First-principles data

AlBN2 (P-6m2) by LDA -> volume per atom 11.9 A^3/atom
Al4PtCo2Ru (No. 65), biaxially strained by -1% in the (001) plane by GGA-PBEsol -> volume per atom 12.3 A^3/atom
BSb (F-43m) by GGA-PBE -> volume per atom 18.4 A^3/atom
ordered Hf0.5Zr0.5O2 (No. 31) by PET-OMat-S (machine-learned potential) -> volume per atom 12.9 A^3/atom
Al4TeSeS2 (P3m1), at 1.5 GPa by r2SCAN+D3(BJ) -> volume per atom 23.6 A^3/atom
CoPd3 (Pm-3m) by GGA-PBE -> volume per atom 14.4 A^3/atom
RuWP2Cl2 (No. 187) by rev-vdW-DF2 -> volume per atom 17.5 A^3/atom
SnGe3S4 (Pm), +1% uniaxial strain along [100] by GGA-PBEsol -> volume per atom 20.8 A^3/atom